Computed values

constrained RPA (on PBEsol's bands without spin) gives vanadomalayaite (VCaSiO5) a Hund's coupling J in the frontier d bands by constrained RPA of 0.41 eV, a ratio of the cost of moving an electron between two ions to its orbitals' spread by hopping of 2.50, a ratio U/W of the frontier d bands by constrained RPA of 1.87 and a repulsion U in the frontier d bands by constrained RPA of 3.5 eV.